Crystal; Space group; System; Functional; Remark; Isotropic ¹¹¹Cd hyperfine coupling a [MHz]; Axial ¹¹¹Cd hyperfine coupling b (A∥ = a + 2b) [MHz]
baddeleyite-type HfO2; -; substitutional cadmium impurity at the hafnium site (Cd_Hf), charge -1, spin 1/2, about C1 symmetry, nucleus: Cd with 7 O at 2.15 to 2.46 Å, part of the defect, 2.46 Å from the atom with the most spin; PBEsol on HSE06 geometries; "this charge is never the stable one; the isotropic part lacks core polarization"; 98.5; -15.1
alpha-GaN; -; silicon-cadmium pair (Si_Ga–Cd_Ga), charge +1, spin 1/2, about C1 symmetry, nucleus: Cd with 4 N at 2.13 to 2.27 Å, part of the defect, 2.27 Å from the atom with the most spin; HSE06 hybrid DFT; the isotropic part lacks core polarization; 451; -48.6
beta-Si3N4; P6_3/m; substitutional cadmium impurity at the silicon site (Cd_Si), charge -1, spin 1/2, about Cs symmetry, nucleus: Cd with 4 N at 2.04 to 2.14 Å, part of the defect, 2.14 Å from the atom with the most spin; HSE06 hybrid DFT; the isotropic part lacks core polarization; 65.9; 4.49